Calculated properties

| compound | space group | system | theory | remark | result |
|---|---|---|---|---|---|
| SiSn | P-6m2, no. 187 | -1% (0001) biaxial strain | M06-SX | - | theoretical band gap 0.63 eV |
| BaSc2ZnSe5 | I4/mcm | - | PET-MAD-S 1.6 (machine-learned potential) | - | lowest q = 0 optical phonon frequency ν_opt (minus sign if imaginary) 33.38 cm^-1 |
| Ti3MoIn2 | P4/mmm | - | HSE06 | - | theoretical band gap 0.00 eV |
| Zr2MoCu | P4/mmm, no. 123 | - | MACE-MPA-0 (machine-learned potential) | - | K0 118 GPa |
| BeAg2SiTe4 | I-42m, no. 121 | - | r2SCAN | - | hole effective mass mh* harmonically averaged over directions 0.214 m_e |
| Ga4NAs2Sb | I-42m, no. 121 | at 0.5 GPa | PET-OMAD-S+D3(BJ) (machine-learned potential) | without LO-TO splitting | top zone-centre optical mode 548 cm^-1 |
| Zn2In3AlO8 | R-3m, no. 166 | - | r2SCAN | - | crystal density 6.288 g/cm3; average nearest-neighbor distance ⟨dNN⟩ 2.004 angstrom; a-axis lattice constant 6.201 angstrom; unit-cell edge length c 14.99 angstrom; mean distance d_avg of the 4 nearest atoms from the Zn site 2.024 angstrom |
| Ti2WPd3Ge3 | Amm2, no. 38 | - | PBEsol | - | θD from the mean sound velocity 379.8 K |
| LaCuS2 | P3m1, no. 156 | +2.25% shear deformation between [0001] and [1-100] | PBEsol | without LO-TO splitting | top zone-centre optical mode 325 cm^-1 |
| Y2Se3 | C2/m, no. 12 | +1.5% (001) biaxial strain | PBEsol | - | mean atomic volume 28.2 A^3/atom |
| InGa3Sb2As2 | R3m, no. 160 | - | PBEsol | - | formation energy from the elements -0.17 eV/atom |
| Zr4N2TeSe | P-6m2, no. 187 | - | MACE-MPA-0 (machine-learned potential) | without LO-TO splitting | top zone-centre optical mode 453 cm^-1 |